Calculated properties

SrTl2O2 [R-3m], sheet, 1 layer by r²SCAN+D4 => cleavage energy 0.28 J/m2
MoIr8(100) [I4/mmm], t_film = 12.2 Å by SG4 => density of states within about 0.2 eV of the Fermi level 1.053 states/eV per atom
V2Mo3Cr4(10-10) [P-3m1], t_film = 14.5 Å by LDA => work function 4.30 eV
ZrPdSi [Pnma], Zn_Pd, 1 of 8 replaced by r2SCAN => substitution energy 1.49 eV
TaW4Mo(11-20) [P-3m1], t_film = 11.2 Å by MS0 => work function 4.73 eV
Sr5Tl3 [Fmmm], neutral V_Tl (site 1 of 3), 32-atom host supercell, Tl-rich regime by HSE06 (remark: doubtful: it includes the strain energy of another functional's geometry) => formation energy 1.32 eV
ZrPd2O6 [P-31m], Ir substituting for Pd, 1 in 6 by HSE06 (remark: doubtful) => calculated widest gap near the Fermi level 1.121 eV
MgTe (magnesium telluride) [P42/mnm], (100) surface plane, t_film = 11.6 Å by HSEsol => electron affinity 3.35 eV
MnCu3Al4 [P4/mmm], neutral V_Mn, 32-atom cell, chemical potentials of the pure elements by r2SCAN => formation energy 1.18 eV
YCuP [I41md] by PBEsol => lowest optical phonon at the zone centre (negative if imaginary) 115.7 cm⁻¹
Hf2V2C3(001) [C2/m], t_film = 14.9 Å by PBEsol => net magnetic moment 0.10 μB/atom
TaMo3Ge7Si [Pm], neutral Ge vacancy (next to 5 Ge and 5 Mo), 24-atom cell by HSE06 => density of states within about 0.4 eV of the Fermi level 0.338 states/eV per atom
Ta2W2MoN5 [P-6m2], Hf_Ta, 1 of 8 replaced by r2SCAN (remark: doubtful: the cells may differ in a second way, such as a distortion that only some of them made, so their differences needn't come from the stated change) => substitution energy -1.49 eV
CaSb2O4 [C2/m], neutral V_O (site 4 of 4), 28-atom cell, chemical potentials of the pure elements by r2SCAN (remark: doubtful: it includes the strain energy of another functional's geometry) => formation energy 4.03 eV
CrB-type HfAl by vdW-DF-cx => calculated band gap 0.00 eV
θ-CuGa2, Zn_Cu, 1 of 8 replaced by WC (remark: doubtful: it includes the strain energy of another functional's geometry) => substitution energy 0.36 eV